At the r²SCAN level, the (112̄0) LaRuSbO₆ surface (P312) (5.3 Å film) shows an IP of 6.01 eV.
According to WC, the (001) Sr₂SiF₈ surface (C2/m) (13.1 Å film) has an IP of 6.25 eV.
At the HSE12 level, the (100) In₂STe₂ surface (Imm2) (8.7 Å film) shows an IP of 6.27 eV.
At the HSE06 level, a 2D form of SnInS₂Br (P2₁/m) (1 layer) shows an IP of 6.68 eV.
According to r²SCAN+D3(BJ), a 2D form of TiS₂ (C2/m) (1 layer) has an IP of 6.07 eV.
According to HSE03, a neutral Bi-site vacancy in a sheet of BiRhBr₆ (32-atom cell) has an IP of 7.14 eV.
According to r²SCAN+rVV10, the (110) cubic CdSe surface (F4̄3m) (8.6 Å film) has an IP of 6.01 eV. Experiment gives CdSe (phase not stated) an ionisation energy of 6.62 eV (single crystal, (110) face, 1x1 surface).
According to PBEsol, the (010) SrO₂ surface (C2/c) (3.8 Å film) has an IP of 4.58 eV.
At the HSE03 level, the (001) trirutile Cr₂TeO₆ surface (4.6 Å film) shows an IP of 5.63 eV.
According to r²SCAN+D4, the (100) CaLa₂ThN₄ surface (I4/mmm) (5.1 Å film) has an IP of 2.62 eV.
According to r²SCAN+D3(BJ), the (010) HgZn₃Te₄ surface (Cm) (10.9 Å film) has an IP of 5.30 eV.
At the HSE12 level, a sheet of PdGeS3 (Cmc21) (3 layers) (remark: doubtful: the cell may not be fully relaxed) shows an IP of 6.40 eV.